{"formula": "Co2Zr3Mg", "sg": "P4/mmm, #123", "case": "(110) facet, 8.6 Å slab", "xc": "PBEsol", "calculated energy gap [eV]": 0.00}
{"formula": "HfGeSe", "sg": "P4/nmm, #129", "case": "(100) facet, 14.7 Å slab", "xc": "HSE06", "calculated energy gap [eV]": 0.00}
{"formula": "AuPtTi", "sg": "P4/nmm, #129", "xc": "r2SCAN+rVV10", "calculated energy gap [eV]": 0.00}
{"formula": "HfAl2MgO6", "sg": "R3, #146", "xc": "WC", "calculated energy gap [eV]": 5.27}